First-principles data

1. In2Ru3Mn3C2 (space group P4mm, #99), +3.6% shear strain between [001] and [110]: DFT-PBEsol net magnetic moment μ 0.7 Bohr magnetons per atom
2. Fe3Zr3B (space group Fd-3m, #227): DFT-PBE lattice parameter along the a axis 12.11 Å